Compound  Case  Theory  Remark  ⁹¹Zr nuclear quadrupole coupling constant (NQCC) [MHz]  N↑ − N↓ in the atom's Voronoi cell [electrons]
m-ZrO₂  Sr-F pair (Sr_Zr–F_O), charge 0, spin 1/2, on the O site with 3 Zr at a mean 2.09 Å, about C1 symmetry, nucleus: Zr with 7 O at 2.03 to 2.44 Å, 2.05 Å from the atom with the most spin  r²SCAN on HSE06 geometries  this charge is never the stable one  30.1  -0.016